Task: estimate the PBE0 result for ordered ZnSnSb1.5P0.5 (space group P1, no. 1) (remark: doubtful: it includes the strain energy of another functional's geometry).
Answer: mixing energy relative to ZnSnSb2 and ZnSnP2 in the I-42d structure 23.43 meV per atom

Task: estimate the PBE+D4 result for the (0001) surface of 4H-Cu (space group P63/mmc) (4.2 Å film).
Answer: DOS within ~0.2 eV of E_F 0.347 states/eV per atom

Q: What does vdW-DF2 give for the (010) surface of Pb2O3 (lead sesquioxide) (space group Cmcm, no. 63) (16.6 Å film)?
A: The theoretical smallest direct gap is 1.205 eV.

Q: What does GGA-PBEsol give for ordered AlAs0.5Sb0.5 (space group R3m, no. 160)?
A: The polycrystalline transverse sound velocity is 2.869 km/s and the Debye temperature from elastic constants is 320.7 K.

Q: What does AM05 give for half-Heusler CoZrSb?
A: The theoretical energy gap is 1.08 eV.

Task: estimate the DFT-LDA result for Pb3SnSeS3 (space group Pm-3m, no. 221) (remark: doubtful: the cell and its end members may not have kept one structure).
Answer: mixing energy relative to Pb4SeS3 and Sn4SeS3 in the Pm-3m structure 6.919 meV per atom

Task: estimate the PBE0@PBE result for a two-dimensional crystal of BiSn2Sb3Te8 (space group Pm, no. 6) (2 layers).
Answer: E_vac − E_VBM 5.03 eV

Q: What does DFT-LDA give for Zn2GeS4(101) (space group I-42m, no. 121) (14.0 Å film)?
A: The mean NN distance is 2.220 Å, the slab thickness d between the centres of the outermost atoms is 12.98 Å and the minimum interatomic distance is 2.158 Å.

Task: estimate the r²SCAN result for Bi2Th(100) (space group P4/nmm, no. 129) (9.0 Å film).
Answer: γ_surf 0.89 J/m²

Task: estimate the GGA-PBEsol result for a two-dimensional crystal of CrTa3Se8.
Answer: DOS within ~0.4 eV of E_F 0.337 states/eV per atom, spin polarisation near the Fermi level -17.27 % and largest atomic spin magnetic moment 1.857 Bohr magnetons

Task: estimate the GGA-PBEsol result for ScSrSi4(100) (space group I-4m2, no. 119) (6.3 Å film).
Answer: work function Φ 3.61 eV

Q: What does GGA-PBE give for an Ag-on-Si substitution in ordered Ge0.75Si0.25O2 (space group Cmmm, no. 65) (1 in 4)?
A: The total spin magnetic moment of the cell is 1 Bohr magnetons and the largest atomic spin magnetic moment is 0.367 Bohr magnetons.